Computed values

Compound; Symmetry; System; Theory; Remark; Result
ReWMo2P4As4; P1; -; MACE-MPA-0 (machine-learned potential); -; atomic volume 15.7 Å³ per atom
Tl2Ga2Se3Te; P3m1; magnesium dopant on a thallium site (next to 3 Te and 1 Tl), Mg doping level: 25%; r2SCAN+D3(BJ); -; calculated HOMO-LUMO energy gap ΔE_HL 0.000 eV
InSbTe3; R3m; sheet, 1 layer; PBE+D3(BJ); doubtful; ionization potential 5.17 eV
SnGe2Se2Te; P3m1; -; hybrid DFT (HSE06); -; calculated E_gap 0.64 eV
Y2ScAlO6; R-3; -; DFT (PBE); -; ΔH_f -3.39 eV atom⁻¹
SnGeO4; Pmn21; neutral vacancy on the oxygen sublattice (next to 3 Ge), supercell size: 24 atoms; DFT (PBEsol); -; "calculated widest band gap in the vicinity of the Fermi level 0.302 eV; calculated HOMO-LUMO energy gap ΔE_HL 0.302 eV"
TaTi3Si3Ge; Pmm2; neutral antisite tantalum on the germanium sublattice, supercell size: 32 atoms; DFT (r2SCAN); -; electronic density of states near the Fermi level (within about 0.4 eV) 0.597 states/eV per atom
In4PN3; P-43m; -; DFT (PBE); -; atomic volume 18.4 Å³ per atom